an isolated pair of neutral C and Pb atoms, lowest electronic state found, head-on collision, by centre-of-mass energy | scalar-relativistic PBE0 (remark: not checked against measurements) | distance of closest approach (at 300 eV) 0.676 Å | distance of closest approach (at 1000 eV) 0.4646 Å | distance of closest approach (at 3000 eV) 0.3072 Å
aqueous conversion of [Sb(C4H3O6)(OH)]⁻ (distorted trigonal pyramidal, singlet, ligand bound by 1 alcohol O and 1 carboxyl O, protonated at alcohol O) to [Sb(C4H2O6)(H2O)]⁻ (seesaw, singlet, ligand bound by 2 alcohol O and 1 carboxyl O), balanced by liquid water; ligand, in any protonation state: L-tartrate | LC-ωPBE-D3(BJ)/SMD//B3LYP-D4 with no outer waters (remark: not checked against measurements) | standard Gibbs energy change at 25 °C 8.1 kJ/mol